ZrTi3Si3Ge (Pm) by PBE -> near-Fermi-level density of states (DOS, window half-width ≈ 0.2 eV) 0.309 states/eV per atom
AgSbSeTe (P3m1), (0001) plane strained biaxially by -2% by MACE-MPA-0 (machine-learned potential) -> volume per atom 26.5 Å³ per atom
cubic KO3Ta, (001) plane strained biaxially by -1.2% by SCAN (remark: doubtful) -> directionally averaged hole effective mass (harmonic mean) 1.452 m_0
GeO2Zn (Pmma) by rev-vdW-DF2 -> ΔHf -1.14 eV/atom
AsPd2 (Cmc21), (001) plane strained biaxially by -0.75% by SevenNet-0 (machine-learned potential) -> strain energy Es 1.371 meV per atom, average of the two in-plane principal stresses (tension taken as positive) -0.422 GPa
MgGeN2 (P21/c), +1% biaxial strain in the (010) plane by revTPSS -> volume per atom 12.4 Å³ per atom
AgCsO (I4/mmm), I4/mmm symmetry prior to optimization by PBE -> computed bandgap 1.43 eV
ZrHf3Si4 (Pm) by PBE -> ΔHf -0.85 eV/atom